At the transition-state theory on RPBE with PBEsol's prefactor level, a single Pd adatom on Rh(110) (remark: the same calculation in r2SCAN+rVV10 missed its lab check on barriers; the prefactor is assumed, and may be tenfold off) shows an exchange rate per path with a surface atom at 25 °C of 8.5e-05 s⁻¹, an exchange rate per path with a surface atom at 100 °C of 0.16 s⁻¹, an exchange rate per path with a surface atom at 250 °C of 910 s⁻¹ and an exchange rate per path with a surface atom at 400 °C of 110000 s⁻¹.

At the transition-state theory on RPBE with r2SCAN+rVV10's prefactor level, a zinc adatom on copper (110) (remark: the same calculation in r2SCAN+rVV10 missed its lab check on barriers; the prefactor is assumed, and may be tenfold off) shows an exchange rate per path with a surface atom at 25 °C of 1.1e+08 s⁻¹, an exchange rate per path with a surface atom at 100 °C of 7.9e+08 s⁻¹, an exchange rate per path with a surface atom at 250 °C of 7.7e+09 s⁻¹ and an exchange rate per path with a surface atom at 400 °C of 2.7e+10 s⁻¹.

According to transition-state theory on PBEsol, a germanium adatom on molybdenum (100) (remark: the same calculation in r2SCAN+rVV10 missed its lab check on barriers; the prefactor is assumed, and may be tenfold off) has an exchange rate per path with a surface atom at 25 °C of 3e-19 s⁻¹, an exchange rate per path with a surface atom at 100 °C of 5.8e-13 s⁻¹, an exchange rate per path with a surface atom at 250 °C of 8.3e-06 s⁻¹ and an exchange rate per path with a surface atom at 400 °C of 0.078 s⁻¹.

According to transition-state theory on r2SCAN+rVV10, a single W adatom on Al(111) under 3% of biaxial tension (remark: not checked against measurements; functionals disagree on its spin; the prefactor is assumed, and may be tenfold off) has an exchange rate per path with a surface atom at 25 °C of 1.1e+09 s⁻¹, an exchange rate per path with a surface atom at 100 °C of 7.8e+09 s⁻¹, an exchange rate per path with a surface atom at 250 °C of 7.9e+10 s⁻¹ and an exchange rate per path with a surface atom at 400 °C of 3.1e+11 s⁻¹.

According to transition-state theory on PBEsol with r2SCAN+rVV10's prefactor, a single Co adatom on the Ta(110) surface alloy with 25 at.% Sb in the outermost layer (remark: not checked against measurements; the adatom is metastable, as it's lower once it enters or rearranges the surface; the adatom is partly embedded, or the surface buckles under it; functionals disagree on its spin; the added element's arrangement is assumed; the prefactor is assumed, and may be tenfold off) has an exchange rate per path with a surface atom at 25 °C of 3.3e+08 s⁻¹, an exchange rate per path with a surface atom at 100 °C of 2.2e+09 s⁻¹, an exchange rate per path with a surface atom at 250 °C of 2e+10 s⁻¹ and an exchange rate per path with a surface atom at 400 °C of 6.7e+10 s⁻¹.